1. V_O + H near the interface of o-HfO2(100) on amorphous SiO2, 0.7 Å into the orthorhombic HfO2 from interface 1: TASK (remark: one site in one model; a metastable level in HSE06; the same calculation in HSE06 missed its lab check) (+1/0) charge transition level above the VBM of orthorhombic HfO2 5.28 eV, (0/-1) charge transition level above the VBM of orthorhombic HfO2 5.22 eV